Calculated properties

Ta7NbN8 [P-6m2] by GGA-PBEsol → formation energy from the elements -1.26 eV atom⁻¹
rhombohedral perovskite lanthanum gallium oxide by HSE (remark: doubtful: it includes the strain energy of another functional's geometry) → formation energy from the elements -2.80 eV atom⁻¹
Cs2KIrF6 [Fm-3m] by r²SCAN → formation energy from the elements -2.56 eV atom⁻¹
ordered Ba2As0.5P0.5 [P4/mmm, tetragonal] by MS-PBEl (remark: doubtful: it includes the strain energy of another functional's geometry) → formation energy from the elements -0.92 eV atom⁻¹
SrPtZn [P-62m, hexagonal] by PET-OMat-S (machine-learned potential) → formation energy from the elements -0.66 eV atom⁻¹
Na4C4PN3 [Fmm2, orthorhombic] by HSE → formation energy from the elements 0.03 eV atom⁻¹
La2PdPtSi2 [Pc, monoclinic] by AM05 (remark: doubtful: it includes the strain energy of another functional's geometry) → formation energy from the elements -1.02 eV atom⁻¹
Rb3OI [P6_3/mmc, hexagonal] by MACE-MPA-0 (machine-learned potential) → formation energy from the elements -1.31 eV atom⁻¹
VMo4Ge3 [I4/mcm, tetragonal] by HSE (remark: doubtful: it includes the strain energy of another functional's geometry) → formation energy from the elements -0.22 eV atom⁻¹
Sc5InSb2Te4 [P1, triclinic] by GGA-PBEsol → formation energy from the elements -0.96 eV atom⁻¹
Fe2Co7Al3 [Immm, orthorhombic] by PET-OMat-S (machine-learned potential) → formation energy from the elements -0.31 eV atom⁻¹
wolframite-type GaTaO4 [P2/c] by SCAN+rVV10 (remark: doubtful: it includes the strain energy of another functional's geometry) → formation energy from the elements -2.74 eV atom⁻¹